Relaxed structures from a DFT study of the reaction IrCp(CO)2* → Ir(CO)2* + (Cp)* on Ir(111) precovered with 3.7 NH per nm²

They can include metastable forms and reference structures, such as a clean host or a free molecule. Learned potentials proposed many of the starting structures, and made any amorphous part.

A slab (H6Ir150N6), relaxed in rev-vdW-DF2 with the first 100 atoms held:
162
Lattice="13.643 0 0 -6.8215 11.8152 0 0 0 30" pbc="T T F"
Ir 1.364 0.788 6
Ir 4.093 0.788 6
Ir 6.821 0.788 6
Ir 9.55 0.788 6
Ir 12.279 0.788 6
Ir 0 3.151 6
Ir 2.729 3.151 6
Ir 5.457 3.151 6
Ir 8.186 3.151 6
Ir 10.914 3.151 6
Ir -1.364 5.514 6
Ir 1.364 5.514 6
Ir 4.093 5.514 6
Ir 6.822 5.514 6
Ir 9.55 5.514 6
Ir -2.729 7.877 6
Ir 0 7.877 6
Ir 2.729 7.877 6
Ir 5.457 7.877 6
Ir 8.186 7.877 6
Ir -4.093 10.24 6
Ir -1.364 10.24 6
Ir 1.364 10.24 6
Ir 4.093 10.24 6
Ir 6.822 10.24 6
Ir 0 0 8.228
Ir 2.729 0 8.228
Ir 5.457 0 8.228
Ir 8.186 0 8.228
Ir 10.914 0 8.228
Ir -1.364 2.363 8.228
Ir 1.364 2.363 8.228
Ir 4.093 2.363 8.228
Ir 6.822 2.363 8.228
Ir 9.55 2.363 8.228
Ir -2.729 4.726 8.228
Ir 0 4.726 8.228
Ir 2.729 4.726 8.228
Ir 5.457 4.726 8.228
Ir 8.186 4.726 8.228
Ir -4.093 7.089 8.228
Ir -1.364 7.089 8.228
Ir 1.364 7.089 8.228
Ir 4.093 7.089 8.228
Ir 6.821 7.089 8.228
Ir -5.457 9.452 8.228
Ir -2.729 9.452 8.228
Ir 0 9.452 8.228
Ir 2.729 9.452 8.228
Ir 5.457 9.452 8.228
Ir 0 1.575 10.456
Ir 2.729 1.575 10.456
Ir 5.457 1.575 10.456
Ir 8.186 1.575 10.456
Ir 10.914 1.575 10.456
Ir -1.364 3.938 10.456
Ir 1.364 3.938 10.456
Ir 4.093 3.938 10.456
Ir 6.822 3.938 10.456
Ir 9.55 3.938 10.456
Ir -2.729 6.301 10.456
Ir 0 6.301 10.456
Ir 2.729 6.301 10.456
Ir 5.457 6.301 10.456
Ir 8.186 6.301 10.456
Ir -4.093 8.665 10.456
Ir -1.364 8.665 10.456
Ir 1.364 8.665 10.456
Ir 4.093 8.665 10.456
Ir 6.821 8.665 10.456
Ir -5.457 11.027 10.456
Ir -2.729 11.027 10.456
Ir 0 11.027 10.456
Ir 2.729 11.027 10.456
Ir 5.457 11.027 10.456
Ir 1.364 0.788 12.684
Ir 4.093 0.788 12.684
Ir 6.821 0.788 12.684
Ir 9.55 0.788 12.684
Ir 12.279 0.788 12.684
Ir 0 3.151 12.684
Ir 2.729 3.151 12.684
Ir 5.457 3.151 12.684
Ir 8.186 3.151 12.684
Ir 10.914 3.151 12.684
Ir -1.364 5.514 12.684
Ir 1.364 5.514 12.684
Ir 4.093 5.514 12.684
Ir 6.822 5.514 12.684
Ir 9.55 5.514 12.684
Ir -2.729 7.877 12.684
Ir 0 7.877 12.684
Ir 2.729 7.877 12.684
Ir 5.457 7.877 12.684
Ir 8.186 7.877 12.684
Ir -4.093 10.24 12.684
Ir -1.364 10.24 12.684
Ir 1.364 10.24 12.684
Ir 4.093 10.24 12.684
Ir 6.822 10.24 12.684
Ir 5.459 0 14.895
Ir 8.19 -0.001 14.895
Ir 13.636 0.001 14.866
Ir 1.349 2.365 14.918
Ir 4.093 2.364 14.879
Ir 6.838 2.367 14.907
Ir 9.551 2.371 14.902
Ir 12.276 2.36 14.928
Ir -2.725 4.735 14.923
Ir -0.005 4.725 14.866
Ir 2.724 4.733 14.916
Ir 5.463 4.729 14.919
Ir 8.19 4.725 14.864
Ir -1.361 7.086 14.901
Ir 1.373 7.082 14.918
Ir 4.091 7.093 14.858
Ir 6.817 7.082 14.906
Ir 9.547 7.084 14.907
Ir -2.729 9.445 14.89
Ir -0.004 9.445 14.893
Ir 5.458 9.45 14.918
Ir -5.457 9.454 14.9
Ir 2.733 9.451 14.911
Ir -4.106 11.814 14.902
Ir 4.096 11.814 14.905
Ir -0.003 1.565 17.131
Ir 2.763 1.591 17.075
Ir 5.474 1.567 17.073
Ir -1.408 3.913 17.146
Ir 4.089 3.897 17.073
Ir -2.721 6.315 17.148
Ir 2.731 6.303 17.137
Ir 5.454 6.306 17.147
Ir 6.877 8.643 17.059
Ir 1.316 8.698 17.064
Ir -0.057 11.002 17.074
Ir -2.731 11.082 17.077
Ir 8.131 1.542 17.17
Ir 10.894 1.604 17.164
Ir 1.421 3.902 17.169
Ir 6.777 3.9 17.152
Ir 9.582 3.961 17.166
Ir 0.035 6.323 17.154
Ir 8.138 6.316 17.154
Ir -4.118 8.695 17.18
Ir -1.325 8.684 17.175
Ir 4.08 8.718 17.171
Ir -5.39 11.003 17.163
Ir 2.735 10.99 17.169
Ir 5.451 10.981 17.173
N 9.524 0.774 18.404
N 0.003 4.705 18.358
N 8.165 4.71 18.375
N 4.09 7.11 18.387
N -2.724 7.903 18.398
N -6.792 11.792 18.374
H 9.523 0.763 19.427
H 0.008 4.696 19.383
H 8.154 4.71 19.4
H 4.084 7.104 19.412
H -2.718 7.915 19.422
H -6.774 11.797 19.398
